With r2SCAN, we obtain for Ba3Sc2NbO9 (P-3m1) a density of states at the Fermi level of 0.29 per eV per atom.
Calculations on tetragonal Ni2 Sc1 Zn4 (I4/mmm) with r2SCAN yield an E$_{form}$ of -0.29 eV/atom.